Within r2SCAN+rVV10, tetragonal Al1 Cu1 Ni6 (space group P4/mmm, #123) is found to have an elongation of the equilibrium shape of 1, a flatness of the equilibrium shape of 1.01, a mean surface energy of the equilibrium shape of 2.478 J/m², a formation energy of a 5 nm particle of 0.041 eV per atom and a sphericity of the equilibrium shape of 0.94.
rhombohedral Co1 Mn3 Si4 (space group R3, #146) was studied in r²SCAN, where its elongation of the equilibrium shape equals 1.03, its flatness of the equilibrium shape equals 1, its mean surface energy of the equilibrium shape equals 1.794 J/m², its formation energy of a 5 nm particle equals -0.175 eV per atom and its sphericity of the equilibrium shape equals 0.96.
monoclinic Cu2 Hg1 Se3 Sn1 Te1 (space group Cm, #8) was studied in r2SCAN+rVV10, where its elongation of the equilibrium shape equals 1.03, its flatness of the equilibrium shape equals 1.14, its mean surface energy of the equilibrium shape equals 0.474 J/m², its formation energy of a 5 nm particle equals -0.176 eV per atom and its sphericity of the equilibrium shape equals 0.95.
orthorhombic Ca2 Cu5 Pd5 (space group Pmmm, #47) was studied in r²SCAN, where its elongation of the equilibrium shape equals 1.08, its flatness of the equilibrium shape equals 1.01, its mean surface energy of the equilibrium shape equals 1.40 J/m², its formation energy of a 5 nm particle equals -0.201 eV per atom and its sphericity of the equilibrium shape equals 0.97.
tetragonal Bi1 Sc4 Te3 (space group I4/mmm, #139) was studied in r²SCAN, where its elongation of the equilibrium shape equals 1, its flatness of the equilibrium shape equals 1.17, its share of the equilibrium shape on its main form of face equals 63 %, its mean surface energy of the equilibrium shape equals 0.40 J/m², its formation energy of a 5 nm particle equals -1.071 eV per atom and its sphericity of the equilibrium shape equals 0.80.
tetragonal As4 Cd1 In2 Sn1 (space group I-42m, #121) was studied in r2SCAN+rVV10, where its elongation of the equilibrium shape equals 1.01, its flatness of the equilibrium shape equals 1, its mean surface energy of the equilibrium shape equals 0.72 J/m², its formation energy of a 5 nm particle equals -0.110 eV per atom, its sphericity of the equilibrium shape equals 0.94 and its share of the equilibrium shape on {001} equals 0.6 %.
Within r2SCAN+rVV10, rhombohedral Cu4 S16 Sn7 (space group R3m, #160) is found to have an elongation of the equilibrium shape of 1, a flatness of the equilibrium shape of 1.248, a share of the equilibrium shape on its main form of face of 59 %, a mean surface energy of the equilibrium shape of 0.44 J/m², a formation energy of a 5 nm particle of -0.404 eV per atom and a sphericity of the equilibrium shape of 0.88.
Within r2SCAN+rVV10, Rb2TeS (space group Pnma) is found to have an elongation of the equilibrium shape of 1.26, a flatness of the equilibrium shape of 1.088, a share of the equilibrium shape on its main form of face of 45 %, a mean surface energy of the equilibrium shape of 0.29 J/m², a formation energy of a 5 nm particle of -0.992 eV per atom and a sphericity of the equilibrium shape of 0.92.
Within r²SCAN, orthorhombic Ir1 O1 Ti3 (space group Cmcm, #63) is found to have an elongation of the equilibrium shape of 1.1, a flatness of the equilibrium shape of 1.03, a share of the equilibrium shape on its main form of face of 23.6 %, a mean surface energy of the equilibrium shape of 2.09 J/m², a formation energy of a 5 nm particle of -1.379 eV per atom and a sphericity of the equilibrium shape of 0.95.
Within r²SCAN, rhombohedral Ir3Te8 (remark: with most of the surface rearranged) is found to have an elongation of the equilibrium shape of 1.36, a flatness of the equilibrium shape of 1, a share of the equilibrium shape on its main form of face of 52 %, a mean surface energy of the equilibrium shape of 0.557 J/m², a formation energy of a 5 nm particle of -0.175 eV per atom and a sphericity of the equilibrium shape of 0.93.
Within r²SCAN, tetragonal Dy2 Mg1 Si2 (space group P4/mbm, #127) is found to have an elongation of the equilibrium shape of 1.11, a flatness of the equilibrium shape of 1, a share of the equilibrium shape on its main form of face of 39 %, a mean surface energy of the equilibrium shape of 1.39 J/m², a formation energy of a 5 nm particle of -0.554 eV per atom and a sphericity of the equilibrium shape of 0.95.
CaPt6B4 (space group P-3m1) was studied in r²SCAN, where its elongation of the equilibrium shape equals 1.48, its flatness of the equilibrium shape equals 1, its share of the equilibrium shape on its main form of face equals 28 %, its mean surface energy of the equilibrium shape equals 1.26 J/m², its formation energy of a 5 nm particle equals -0.294 eV per atom and its sphericity of the equilibrium shape equals 0.96.
hexagonal N3 Zn1 Zr4 (space group P63/mmc, #194) was studied in r²SCAN (remark: with most of the surface rearranged), where its elongation of the equilibrium shape equals 1.08, its flatness of the equilibrium shape equals 1, its share of the equilibrium shape on its main form of face equals 40 %, its mean surface energy of the equilibrium shape equals 1.75 J/m², its formation energy of a 5 nm particle equals -1.305 eV per atom and its sphericity of the equilibrium shape equals 0.94.
Within r²SCAN, trigonal S1 Sb2 Y3 (space group P-3m1, #164) is found to have an elongation of the equilibrium shape of 1, a flatness of the equilibrium shape of 1, a share of the equilibrium shape on its main form of face of 100 %, a mean surface energy of the equilibrium shape of 0.561 J/m², a formation energy of a 5 nm particle of -1.508 eV per atom and a sphericity of the equilibrium shape of 0.81.
Within r2SCAN+rVV10, NdGa (space group Cmcm) is found to have an elongation of the equilibrium shape of 1.04, a flatness of the equilibrium shape of 1.31, a share of the equilibrium shape on its main form of face of 43 %, a mean surface energy of the equilibrium shape of 1.05 J/m², a formation energy of a 5 nm particle of -0.474 eV per atom and a sphericity of the equilibrium shape of 0.89.
orthorhombic Bi2 Sc5 Sn2 (space group Cmce, #64) was studied in r2SCAN+rVV10, where its elongation of the equilibrium shape equals 1.03, its flatness of the equilibrium shape equals 1.281, its share of the equilibrium shape on its main form of face equals 27 %, its mean surface energy of the equilibrium shape equals 1.09 J/m², its formation energy of a 5 nm particle equals -0.605 eV per atom and its sphericity of the equilibrium shape equals 0.94.